DFT results

Crystal & Space group & Functional & Computed band gap [eV] \\
\hline
BiSbBr6 & C2 & HSE06+D3(BJ) & 2.98 \\